When water-induced Ge–Ge bond scission in the Ge(OH)F2-GeH3 cluster model of germanium in aqueous solution (associative route in pure H₂O, 3 explicit waters in addition to the reactants) is calculated with ωB97M-V/SMD//B3LYP-D4 (remark: this method missed its lab check; ωB97M-V's barriers for Ge and SiGe are far above those from measured etch rates), the gas-phase electronic part of the Gibbs energy barrier at 25 °C is 129.9 kJ/mol, the continuum solvation part of the Gibbs energy barrier at 25 °C is 2.3 kJ/mol, the zero-point part of the Gibbs energy barrier at 25 °C is 1.1 kJ/mol, the thermal enthalpy part of the Gibbs energy barrier at 25 °C is -3.3 kJ/mol and the entropic (-TΔS) part of the Gibbs energy barrier at 25 °C is 50.0 kJ/mol.
When interstitially incorporated O close to where the SiO2 film meets the 4H-SiC(1-100) substrate (1.8 Å into the 4H-SiC from interface 2, bonded to 1 C + 1 Si at charge +2, bonded to 3 Si at charge -2, Fermi level at the VBM of 4H-SiC, against O2 molecules) is calculated with DFT-HSE06 (remark: one site in one model; includes a wider rearrangement of the stack; not checked against measurements), the formation energy (charge -1) is 3.79 eV.